Task: estimate the r²SCAN result for a single O atom inserted into amorphous Ta50Si20N30 (averaged over structural models, ZPE neglected) (remark: not checked against measurements; a most stable site has a host atom moved to another place, and a lower one may have been missed; the glass itself settled at a site, which makes this unsure; a site's energy may be too low, if the glass itself settled; for H in metallic glasses such barriers are mostly above the measured ones; a learned potential made the glass).
Answer: activation energy for diffusion 2.52 eV

Q: What does r²SCAN give for an In atom (bonded to 5 O; to 6 O without the defect; 2.13 Å from the defect) at an O vacancy with one H 3.4 Å away (charge -1; as H on metal; the missing O was bonded to 1 In, 1 Ga and 2 Zn; the metals nearest to the vacant site are In at 1.4 Å, In at 2.1 Å, In at 2.1 Å, Zn at 3.0 Å and Ga at 3.4 Å) in amorphous multicomponent oxide with In, Ga and Zn cations in a mole ratio of 4:2:3 (remark: such values missed their lab check, which had only other elements; a learned potential made the glass; metals trap two of the electrons, and in HSE06 such forms are almost never as stable as charge +1; the sign means little, as η is near 1)?
A: The ¹¹⁵In quadrupole coupling C_Q (eQV_zz/h) is 255 MHz and the quadrupolar asymmetry parameter ηQ is 0.94.

Q: What does r2SCAN+rVV10 give for the band of the bend of OH bonded to Ga and In (one mode per cell) at the reacting site after the step O-H* + O-SiH2(NHtBu)* → (O)2SiH2* + tBuNH2 (earlier: SiH2(NHtBu)2 binds at O-H and loses NHtBu as tBuNH2) on a-InGaZnO4 terminated by OH at an areal density of 6.9 nm⁻² (1.2 nm² surface cell) (remark: such values missed their lab check in r2SCAN+rVV10; one small patch, and a learned potential made the glass; the product may have lower forms)?
A: The harmonic frequency ω is 951 cm^-1 and the harmonic band position after H → D exchange is 716 cm^-1.

Q: What does HSE give for a germanium–carbon defect pair (Ge_{Si}–C_{Si}) in beta-N4Si3 (spin-1/2 center with charge +1 and roughly C1 symmetry)?
A: The total spin-up minus spin-down population of the C atoms is 0.00 electrons, the total spin-up minus spin-down population of the Ge atoms is 0.00 electrons, the total spin-up minus spin-down population of the N atoms is 0.98 electrons and the total spin-up minus spin-down population of the Si atoms is 0.02 electrons.